* gas-phase dissociative ionization e⁻ + BMe2(NMe3) → BMe2⁺ + NMe3 + 2 e⁻: r²SCAN-D4//ωB97X-D3(BJ) (remark: not checked against measurements) minimum energy thermochemically required for the reaction at 0 K 7.14 eV